Calculated properties

Crystal & Case & Theory & Remark & Result \\
\hline
reaction Ir(cod)(Cp)* → Ir(Cp)* + cod* on Ir(211) & cod: 1,5-cyclooctadiene & harmonic transition-state theory on RPBE//rev-vdW-DF2 & the barrier may be far too high, as the path may not begin at the reactant's lowest pose; only an estimate, as no saddle converged & log10 k$_b$ (s⁻¹ per site, unit coverages) at 300 °C -43.1; log10 of the reaction probability per incident gas molecule at 300 °C -34.9 \\
reaction Ru(PhEt)(chd)* + O* → Ru(cyclo[C(CHCH3)CHCHCHCHCH])(chd)* + OH* on Ru(10-11) & PhEt: ethylbenzene, chd: 1,3-cyclohexadiene & harmonic transition-state theory on rev-vdW-DF2 & this method missed its lab check on barriers; an adsorbate's ring lies on the surface, and has nearly left its metal & log10 k$_b$ (s⁻¹ per site, unit coverages) at 300 °C -25.4 \\